Simulation summary

formula; case; method; remark; result
180° domain wall on (010) in polar orthorhombic (Pca21) Hf0.875Zr0.125O2; tetragonal distortion of opposite sign in the two domains, polar layers at the same height, Pbca locally, 1 random configuration, cell size 168 sites; PBEsol on r2SCAN+rVV10 geometries; not checked against measurements; "domain wall energy per unit area -30 mJ/m²; mean barrier for the wall to move one step, held flat (with oxygen crossing the cation plane) 247 mJ/m²"
the 180° domain wall on (31-40) in wurtzite GaN; an IDB* with a kink every 3½ cells, whose step moves those kinks, at -3% biaxial strain across the polar axis; HSE06 on r2SCAN+rVV10 geometries; not checked against measurements; "domain wall energy per unit area 408.8 mJ/m²; barrier to domain-wall propagation by one step, whole wall moving together 196.5 mJ/m²"
180° DW on (11-20) in wurtzite-type Al0.750Sc0.125B0.125N; armchair IDB, one random alloy configuration, 240 sites; r2SCAN+rVV10; not checked against measurements; "domain wall energy per unit area 199 mJ/m²; average domain wall migration barrier per unit area for a one-step advance of a flat wall 170 mJ/m²"
180° domain wall on (100) in polar orthorhombic (Pca21) HfO2; at -1% biaxial strain transverse to the polar axis, keeping the tetragonal pattern with the polar layers in register; HSE06 on r2SCAN+rVV10 geometries; not checked against measurements; "domain wall energy per unit area 243.5 mJ/m²; Em of the whole wall for one step, with O retained in its cation tetrahedron 106.0 mJ/m²"